First-principles data

Task: estimate the HSE06 on r²SCAN geometries result for a Zn atom (bonded to 3 O and 1 H; to 4 O without the defect; 1.68 Å from the defect) at interstitial H (charge -1; as H on metal; nearest metals Zn at 1.6 Å, Zn at 1.7 Å, Ga at 2.5 Å, Zn at 2.9 Å and Zn at 2.9 Å) in amorphous oxide of Ga and Zn in the atomic ratio 1:2 (remark: such values missed their lab check; a learned potential made the glass; usually not the lowest form at this charge; includes a lasting rearrangement of the glass).
Answer: C_Q(⁶⁷Zn) 19.6 MHz

Task: estimate the r2SCAN result for a Zn atom (bonded to 4 O; 2.33 Å from the defect) at an O vacancy holding two H (charge +2; as one H on metal and a hydroxyl; the missing O was bonded to 4 Zn; nearest metals Zn at 1.9 Å, Zn at 1.9 Å, Zn at 2.3 Å, Zn at 2.9 Å and Zn at 3.1 Å) in amorphous oxide of Ga and Zn in the atomic ratio 1:5 (remark: such values missed their lab check; a learned potential made the glass).
Answer: C_Q(⁶⁷Zn) 24.8 MHz and ηQ 0.33